Computed values

- AcBbA BcCaB → AcBbA CaAbC slide of an α-In2Se3-type In2S3 bilayer, upper layer fourfold side down, lower fourfold side up, biaxial strain of +2%, stacking sequence read from the bottom up, capital letters denote anions: optB86b-vdW (remark: not checked against measurements) single-layer 2D elastic constant C11 68.0 N/m, single-layer 2D elastic constant C12 26.6 N/m
- a parallel bilayer of WSi2N4 sliding from AbBcBbA BcCaCcB to AbBcBbA CaAbAaC stacking, under a vertical pressure of 8 GPa, sites lettered from the bottom, anions in capitals: r²SCAN+rVV10 (remark: not checked against measurements) single-layer 2D elastic constant C11 601.3 N/m, single-layer 2D elastic constant C12 168.4 N/m
- bilayer of SnSSe (Se-Sn-S from the bottom) on SnSSe (S-Sn-Se from the bottom) sliding from AbC AcB to AbC BaC stacking, bottom-up stacking notation, uppercase anions: DFT (LDA) (remark: not checked against measurements) single-layer 2D elastic constant C11 72.2 N/m, single-layer 2D elastic constant C12 17.8 N/m